Simulation summary

Au14SnSb in Amm2 was studied in r²SCAN, where its number of 5s electrons per antimony atom in filled states equals 1.8, its E_F-referenced center of mass of the occupied Sb 5s partial DOS equals -9.42 eV, its number of 5p electrons per antimony atom in filled states equals 3.4 and its E_F-referenced center of mass of the occupied Sb 5p partial DOS equals -3.77 eV.
Within r²SCAN, Hf3Mn2Ga in P4/mmm is found to have a number of 5d electrons per hafnium atom in filled states of 3.1, an E_F-referenced center of mass of the occupied Hf 5d partial DOS of -2.01 eV, a number of 3d electrons per manganese atom in filled states of 6.0, an E_F-referenced center of mass of the occupied Mn 3d partial DOS of -1.11 eV, a number of 4s electrons per gallium atom in filled states of 1.1 and an E_F-referenced center of mass of the occupied Ga 4s partial DOS of -6.95 eV.